* monoclinic Cu7FeCo2 in Pm, monoclinic: EAM (force field) atomic volume 11.7 A^3/atom
* tetragonal Al4Cu3Ni in P4/mmm, tetragonal: optB86b-vdW calculated VBM–CBM gap 0.00 eV
* YIn2GaN4 in Pmm2: PET-OMAD-S (machine-learned potential) Hill shear modulus 45.40 GPa, Young's modulus E in the Hill approximation 122.2 GPa, Poisson's ratio (Hill) 0.345, v_L (polycrystal) 5.577 km/s, aggregate shear-wave velocity V_S 2.710 km/s, θ_D from elastic constants 368.3 K
* tetragonal FeCuSrB2 in I-4m2, tetragonal: DFT (PBEsol) density of electronic states g(E) within roughly 0.2 eV on either side of the Fermi level 0.593 states/eV per atom, spin polarization around the Fermi energy 5.14 %, largest on-site spin moment 0.224 μ_B
* BiSb3Si2O10 in P1: MACE-MPA-0+D3(BJ) (machine-learned potential) Hill shear modulus 41.91 GPa, Young's modulus E in the Hill approximation 105.0 GPa, ω_max(Γ) of the simulation cell 1007 1/cm, enthalpy of mixing ΔH_mix from the Cmc21 end members Bi2SiO5 and Sb2SiO5 -1.113 meV atom⁻¹, Poisson's ratio (Hill) 0.253, v_L (polycrystal) 4.622 km/s
* Zn5S2Te3 in R3m: BEEF-vdW effective mass of electrons 0.12 mₑ
* TaNb3V4Al4 in Pmm2: DFT-LDA (remark: doubtful: it includes the strain energy of another functional's geometry) formation energy per atom -0.17 eV atom⁻¹
* monoclinic ZnHg2MgCd2S6 in Cm, monoclinic: r2SCAN meta-GGA effective mass of electrons 0.15 mₑ